Computed values

PBEsol predicts that an indium-on-aluminum substitution in C38-type MnAlGe (1 out of 8) has a density of states N(E) averaged over approximately E_F ± 0.4 eV of 0.557 states/eV per atom, a spin polarization P close to the Fermi level of -37.77 %, a M_tot per cell of 14.11 Bohr magnetons and a maximum site-projected spin moment of 1.917 Bohr magnetons.
MS2 predicts that HfV3 (space group Fm-3m) has a density of states N(E) averaged over approximately E_F ± 0.4 eV of 1.721 states/eV per atom.